Task: estimate the HSE06, of the electrons alone, at long wavelengths result for zinc arsenate (P21/c).
Answer: birefringence 0.051 and index of refraction 1.716

Q: What does r²SCAN0, of the electrons alone, at long wavelengths give for LuZnGaO4 (R3m)?
A: The birefringence is 0.020 and the index of refraction is 1.874.

Q: What does HSE06, on the structure from r²SCAN+U, of the electrons alone, at long wavelengths give for NiV2O6 (P-1)?
A: The birefringence is 0.175 and the index of refraction is 2.242.

Task: estimate the HSE06, on the structure from r²SCAN, of the electrons alone, at long wavelengths result for gadolinium tungstate (Pbcn).
Answer: birefringence 0.019 and index of refraction 1.609

In experiments on CaAl2O4 (P21/c), the size of the birefringence is 0.02 (single crystal, at 589 nm) and the refractive index is 1.643 (at 589 nm, single value).
Q: What does r²SCANh, of the electrons alone, at long wavelengths give for CaAl2O4 (P21/m)?
A: The birefringence is 0.017 and the index of refraction is 1.733.

Q: What does HSE06, of the electrons alone, at long wavelengths give for ScAl3C3 (P63/mmc)?
A: The birefringence is 0.177 and the index of refraction is 3.007.

Q: What does r²SCANh, of the electrons alone, at long wavelengths give for Ba4Ce2In2O11 (Pm)?
A: The birefringence is 0.052 and the index of refraction is 2.057.

Q: What does HSE06, of the electrons alone, at long wavelengths give for Mo3As2O12 (P21/c)?
A: The birefringence is 0.136 and the index of refraction is 1.844.

Q: What does HSEsol, of the electrons alone, at long wavelengths give for chalcopyrite MgSnAs2?
A: The birefringence is 0.111 and the index of refraction is 3.044.

Task: estimate the B3LYP, of the electrons alone, at long wavelengths result for barium tellurite (P21/m).
Answer: birefringence 0.133 and index of refraction 1.825

Q: What does HSE06, on the structure from r²SCAN, of the electrons alone, at long wavelengths give for Zn2MnPd2O8 (C2/m)?
A: The birefringence is 0.561 and the index of refraction is 2.516.

Q: What does r²SCANh, of the electrons alone, at long wavelengths give for Li7TaO6 (R3)?
A: The birefringence is 0.036 and the index of refraction is 1.772.

Task: estimate the r²SCANh, of the electrons alone, at long wavelengths result for Cs3IO5 (Cmcm).
Answer: birefringence 0.043 and index of refraction 1.680

Q: What does HSEsol, of the electrons alone, at long wavelengths give for Na3AlAs2 (Ibam)?
A: The birefringence is 0.247 and the index of refraction is 2.539.

Task: estimate the HSE06, of the electrons alone, at long wavelengths result for BaTa2O6 (P-31m).
Answer: birefringence 0.215 and index of refraction 1.872

Task: estimate the r²SCAN, of the electrons alone, at long wavelengths result for ScSbTe3 (Pnma).
Answer: birefringence 0.352 and index of refraction 3.580

Q: What does HSE06, on the structure from r²SCAN, of the electrons alone, at long wavelengths give for NiSb2O4 (P42/mbc)?
A: The birefringence is 0.054 and the index of refraction is 2.138.

Q: What does r²SCAN, of the electrons alone, at long wavelengths give for wurtzite-derived Mg2SbN3 (Cmc21)?
A: The birefringence is 0.105 and the index of refraction is 2.233.

Q: What does PBE0, of the electrons alone, at long wavelengths give for Na2Sc(CO3)(PO4) (P21/m)?
A: The birefringence is 0.044 and the index of refraction is 1.535.

In the lab, CaWO4 (I41/a) shows a size of the birefringence of 0.017 (scheelite, at 589 nm) and a refractive index of 1.92 (scheelite, at 589 nm, mean index).
Task: estimate the r²SCANh, of the electrons alone, at long wavelengths result for scheelite calcium tungstate.
Answer: birefringence 0.009 and index of refraction 1.862

Task: estimate the r²SCANh, of the electrons alone, at long wavelengths result for Ca3Nb2O8 (R-3m).
Answer: birefringence 0.030 and index of refraction 1.841

Task: estimate the HSE06, on the structure from r²SCAN+U, of the electrons alone, at long wavelengths result for BaNi2(AsO4)2 (R-3).
Answer: birefringence 0.056 and index of refraction 1.826

Q: What does r²SCANh, of the electrons alone, at long wavelengths give for barium orthotellurate (R-3)?
A: The birefringence is 0.020 and the index of refraction is 1.888.

In experiments on PbWO4 (I41/a), the size of the birefringence is 0.08 (stolzite, at 589 nm) and the refractive index is 2.2 (stolzite, at 589 nm, natural mineral).
Task: estimate the r²SCANh, of the electrons alone, at long wavelengths result for scheelite-type PWO (I41/a).
Answer: birefringence 0.056 and index of refraction 2.095